DFT results

C$_{14}$H$_9$I in Pnma (1.5 GPa) was studied in r2SCAN+D3(BJ) (remark: doubtful), where its CBM effective mass equals 1.67 m₀.
Within r2SCAN meta-GGA, HgZnSSe in P63mc is found to have a CBM effective mass of 0.07 m₀.
SrGa$_2$Te$_4$ in Cccm was studied in GLLB-SC, where its CBM effective mass equals 0.25 m₀.
monoclinic Y2O3 in C2/m was studied in DFT (PBEsol), where its CBM effective mass equals 1.05 m₀.
HfTi3Si2C6 in P3m1 was studied in HSE06 hybrid DFT, where its CBM effective mass equals 0.78 m₀.
Within DFT (PBEsol), Mg2Zn3S2Se3 in Imm2 (-1% biaxial strain in the (010) plane) is found to have a CBM effective mass of 0.16 m₀.
Within DFT-LDA, BAlN$_2$ in Pca2$_1$ is found to have a CBM effective mass of 0.65 m₀.
Within DFT-LDA, WMoS2Se2 in P-6m2 is found to have a CBM effective mass of 0.61 m₀.
Within TASK, magnesium tungsten oxide in I4$_1$/a is found to have a CBM effective mass of 1.95 m₀.
Within HSE06 hybrid DFT, BaSr$_2$S$_3$ in C2/m (remark: doubtful) is found to have a CBM effective mass of 0.42 m₀.
Mg3Sc2O6 in R3m (on the lattice of Mg3Ga2O6) was studied in r2SCAN meta-GGA, where its CBM effective mass equals 0.70 m₀.
Y4SiO8 in C2/m was studied in DFT (PBEsol), where its CBM effective mass equals 0.56 m₀.
Within r2SCAN meta-GGA, PbTiGeO$_5$ in C2/c is found to have a CBM effective mass of 1.21 m₀.
Within HISS, urea (CH$_4$N$_2$O) in P$\bar{4}$2$_1$m (3 GPa) is found to have a CBM effective mass of 0.79 m₀.
Within PBEsol+D3(BJ), C$_{13}$H$_{10}$P$_4$O$_5$ in C2 is found to have a CBM effective mass of 2.89 m₀.
scandium(III) selenide in Pnma was studied in r2SCAN meta-GGA, where its CBM effective mass equals 0.55 m₀.